Calculated properties

## Fe2Ni3 (C2/m), (100) surface, 7.2 Å film
PBEsol results
mean density of states in a window of roughly ±0.2 eV centred on EF: 1.057 states/eV per atom
spin polarization near the Fermi level: -66.76 %
max. atomic spin moment ms: 2.879 Bohr magnetons

## AgSnSe2 (R-3m)
PBE results
mean density of states in a window of roughly ±0.2 eV centred on EF: 0.254 states/eV per atom
average vF: 8.713 10⁵ m/s

## Tl (P63/mmc), (0001) surface, 11.1 Å film
r2SCAN results
mean density of states in a window of roughly ±0.2 eV centred on EF: 0.427 states/eV per atom

## ordered Hf0.5Zr0.5N (C2/m), (010) face, 6.4 Å thick film
PBEsol results
mean density of states in a window of roughly ±0.2 eV centred on EF: 0.435 states/eV per atom

## NbSe2 (P63/mmc), atomically thin sheet, number of layers: 3
optB88-vdW results
mean density of states in a window of roughly ±0.2 eV centred on EF: 0.876 states/eV per atom

## ZrMoP (P-62m), (10-10) face, 11.9 Å thick film
PBE results
remark: doubtful
mean density of states in a window of roughly ±0.2 eV centred on EF: 0.560 states/eV per atom

## TiAl (P-6m2)
PBEsol results
mean density of states in a window of roughly ±0.2 eV centred on EF: 1.245 states/eV per atom
average vF: 2.949 10⁵ m/s

## NbWS4 (Cm), atomically thin sheet, number of layers: 2
LDA results
mean density of states in a window of roughly ±0.2 eV centred on EF: 0.451 states/eV per atom

## Al3Co, (111) film, about 11 Å thick, with Sb for the outermost Al
PBE results
mean density of states in a window of roughly ±0.2 eV centred on EF: 0.589 states/eV per atom

## HfTiCSi (Pmc21), (010) face, 14.4 Å thick film
PBE results
mean density of states in a window of roughly ±0.2 eV centred on EF: 0.439 states/eV per atom

## CrNbS2Se2 (P2/m), atomically thin sheet, number of layers: 2
PBE results
mean density of states in a window of roughly ±0.2 eV centred on EF: 0.344 states/eV per atom
spin polarization near the Fermi level: 15.00 %
max. atomic spin moment ms: 2.845 Bohr magnetons

## PtAuSn8, thin film exposing the (010) face, ~12 Å thick, indexed on the ordered crystal's axes
r2SCAN+rVV10+SOC results
mean density of states in a window of roughly ±0.2 eV centred on EF: 0.406 states/eV per atom